First-principles data

[r2SCAN] In2TeSe [Fmmm], -0.75% biaxial strain in the (010) plane: longest distance from Se to its first shell of neighbours = 2.626 Å, strain normal to the (010) plane = 0.532 %
[r2SCAN] Sc2Se3 [Fddd], +1.5% uniaxial strain along [001]: longest distance from Se to its first shell of neighbours = 2.756 Å, mean transverse strain = -0.334 %
[PBEsol] Cu2GeSe3 [Fdd2]: longest distance from Se to its first shell of neighbours = 2.507 Å
[HSE06] ordered Mg0.5Zn0.25Hg0.25Se [Cm], +2% uniaxial strain along [100]: longest distance from Se to its first shell of neighbours = 2.685 Å, mean transverse strain = -0.593 %
[r²SCAN+rVV10] Nb2SnReSe8 [Cm], +1.5% uniaxial strain along [010]: longest distance from Se to its first shell of neighbours = 2.734 Å, mean transverse strain = -0.489 %
[r2SCAN] Y7In2Se3 [C2/m], -1.5% biaxial strain in the (001) plane: longest distance from Se to its first shell of neighbours = 2.905 Å, strain normal to the (001) plane = 1.488 %
[HSE06] Tl2Cu2ZrSe4 [C2/m], -1% biaxial strain in the (001) plane: longest distance from Se to its first shell of neighbours = 2.712 Å
[HSE06+D3] SeO3 [Cmcm], at 4 GPa: longest distance from Se to its first shell of neighbours = 1.596 Å, change in volume = -24.55 %
[r²SCAN+rVV10] ordered GeSe0.75Te0.25 [Pm], -1.6% uniaxial strain along [010]: longest distance from Se to its first shell of neighbours = 2.569 Å, mean transverse strain = 0.716 %
[r2SCAN] ordered HfTe0.25Se0.75 [C2], -0.8% biaxial strain in the (010) plane: longest distance from Se to its first shell of neighbours = 2.778 Å, strain normal to the (010) plane = 0.718 %
[r²SCAN+rVV10] CuSiS2Se [C2/m], +3.6% biaxial strain in the (001) plane: longest distance from Se to its first shell of neighbours = 2.445 Å
[r²SCAN+D3(BJ)] As4Se2S3 [C2/c], -1.2% uniaxial strain along [100]: longest distance from Se to its first shell of neighbours = 2.458 Å, mean transverse strain = 0.140 %
[r²SCAN+D3(BJ)] TiMo3SSe7 [Cm], at 1 GPa: longest distance from Se to its first shell of neighbours = 2.609 Å, change in volume = -2.144 %
[r2SCAN] LuInSc2Tl4Se8 [C2/m], at 2 GPa: longest distance from Se to its first shell of neighbours = 2.785 Å, change in volume = -3.865 %
[r²SCAN+D3(BJ)] SeOCl2 [P2_1/m], at 0.5 GPa: longest distance from Se to its first shell of neighbours = 1.610 Å, change in volume = -4.232 %
[r2SCAN] Hg3TeSe2 [Cmc2_1], -2% uniaxial strain along [001]: longest distance from Se to its first shell of neighbours = 2.689 Å, mean transverse strain = 0.623 %